r²SCAN+U predicts that FeSc<sub>2</sub>AlO<sub>6</sub> (space group #157) has a largest site-resolved magnetic moment of 3.82 Bohr magnetons, a J<sub>s</sub> of 0.00 T and an energy gain of the FM state over the most stable alternative spin configuration of -205 meV per magnetic atom.

r²SCAN gives Sr<sub>2</sub>SnWO<sub>6</sub> (space group #36) a V/N of 18.4 A^3/atom.

r²SCAN predicts that NbRuIn<sub>2</sub>Sn<sub>3</sub> (space group #25) has a total magnetic moment per atom of 0.00 μ_B/atom.

r²SCAN+rVV10 gives V<sub>3</sub>MnCo<sub>4</sub>(321) surface (space group #229) an E<sub>surf</sub> of 3.21 J m-2.

r²SCAN gives Mn<sub>2</sub>Fe<sub>3</sub>Co<sub>7</sub>Ga<sub>2</sub> (space group #166) an incompressibility of 194 GPa.

r²SCAN+D4 predicts that Sb<sub>4</sub>As<sub>2</sub>Te<sub>3</sub> (space group #164) has an incompressibility of 37 GPa.

r²SCAN predicts that LaCr<sub>3</sub> (space group #12) has a total magnetic moment per atom of 0.00 μ_B/atom.

r²SCAN predicts that Mn4H3 (space group P-42m) has an elastic shear modulus of 50 GPa and an E-modulus of 124 GPa.

r²SCAN gives BaAg2MnO6 (space group P4/nmm) (remark: the magnetic order is undecided) a total magnetic moment per atom of 0.13 μ_B/atom.

r²SCAN gives Sr<sub>3</sub>RuIO<sub>9</sub> (space group #148) a V/N of 14.0 A^3/atom.

r²SCAN predicts that Ba3NiTe4 (space group I-4m2) has an enthalpy of formation of -1.59 eV per atom.

r²SCAN predicts that Dy<sub>2</sub>Mn<sub>3</sub>Co<sub>7</sub> (space group #187) has a V/N of 14.5 A^3/atom.